formula; symmetry; functional; remark; formation energy referenced to the Cmc21 phases of Ga3AsP2 and In3AsP2 [meV/atom]
InGa5As2P4; P1; HSE06+D3(BJ); doubtful: it includes the strain energy of another functional's geometry; 8.130